DFT results

With hybrid DFT (HSE06), we obtain for InSiTe (R-3m) a computed smallest direct band-gap energy E_g,dir of 0.91 eV.
Calculations on a (11-1) slab of MgGaF5 (C2/c) with DFT (r2SCAN) yield a specific surface energy of 0.7 J m-2.
With r²SCAN+rVV10, we obtain for Y5Hg2Te2 (Cmce) a product of bulk resistivity and electron mean free path of 77.2 10⁻¹⁶ Ω m², a ρ × λ (best axis) of 71.8 10⁻¹⁶ Ω m², a resistivity × electron MFP, worst axis of 83.0 10⁻¹⁶ Ω m² and a spin polarization of the current (negative for minority spin) of 69 %.
With DFT (r2SCAN), we obtain for a (110) slab of MgCd2ZnTe4 (I-4) a specific surface energy of 0.3 J m-2.
Calculations on Hf2Nb2C3 (R-3m) (spin-orbit: if heavy) with Ziman's formula (on r²SCAN's electron-phonon coupling, with PBEsol's spin-orbit correction) yield a r2SCAN phonon-limited temperature coefficient of resistivity α at room temperature with any correction for spin-orbit coupling of 0.466 % per K.
With r²SCAN+U with independent particles and HSE06's gap, we obtain for AgFe2Mo3O12 (P-1) (gap: HSE06, wavelength: 589, thickness: 30) an abs. coeff. (589 nm) of 0.53 per μm, a photovoltaic efficiency limit for an absorber thickness of 30 nm of 3.2 % and an ε_∞ (IPA) of 4.90.
With DFT (r2SCAN), we obtain for a (101) slab of SmPdGe (Pnma) a specific surface energy of 1.0 J m-2.
With DFT (r2SCAN), we obtain for CoIr2 (Immm) an atomic volume of 13 Å3/atom.
Calculations on a (001) slab of Y6Se2S (P21/c) with DFT (r2SCAN) yield a specific surface energy of 0.9 J m-2.
With DFT (r2SCAN), we obtain for BaSr2(PO4)2 (R-3m) an atomic volume of 13 Å3/atom.
With hybrid DFT (HSE06), we obtain for AgTa3O8 (Ibam) an atomic volume of 11 Å3/atom.
Calculations on SrNb8O14 (Pbam) (temperature: 600, bands: hse06, carriers: electrons, doping: 19) with phonons at Γ and the response to a field (r²SCAN) yield a low-frequency dielectric constant used as input to AMSET of 43.3 and an effective energy of the polar optical phonons of 46 meV.
Calculations on HfV2O6 (C2/m) with r²SCAN+U with independent particles and r²SCAN+U's gap, at long wavelengths yield an IPA birefringence Δn(0) in the static limit of 0.181 and a long-wavelength refractive index (IPA) of 2.21.
With DFT (r2SCAN), we obtain for MgSnAsP (I212121) a mass per unit volume of 3.93 g/cm^3, an energy above the lowest-energy combination of other phases of 3 meV per atom and a cohesive energy of 3.22 eV atom⁻¹.
With r²SCAN+U+rVV10, we obtain for FeN3O3Cl (P63mc) an atomic volume of 16 Å3/atom.
Calculations on ThNiGe3 (P2/m) with DFT (r2SCAN) yield an atomic volume of 19 Å3/atom.